Computed values

formula	space group	system	theory	remark	result
diamond-cubic Ge	Fd-3m	Mo on Ge's site, net spin 2 μB at charge 0 and 1 μB at charge -1	DD-r²SCAN	the spin is unsure; one charge would lose its carrier to a band; such barriers missed their lab check, and real ones can be far lower	classical electron-capture energy barrier from the crossing of the configuration-coordinate curves, initial charge 0 0.02 eV; non-radiative electron-capture barrier by Marcus theory, starting from charge state 0 0.02 eV; classical activation energy for hole capture at charge -1, from the CC diagram 1.97 eV; Marcus barrier for valence-band hole capture by the -1 charge state 1.56 eV
o-HfO2	#29	Ta-for-Hf substitution, net spin 1 μB at charge -2 and 0 μB at charge -3, in a metastable form at charge -3	DD-r²SCAN	one charge is never the lowest (negative U); such barriers missed their lab check, and real ones can be far lower	classical electron-capture energy barrier from the crossing of the configuration-coordinate curves, initial charge -2 0.01 eV; non-radiative electron-capture barrier by Marcus theory, starting from charge state -2 0.01 eV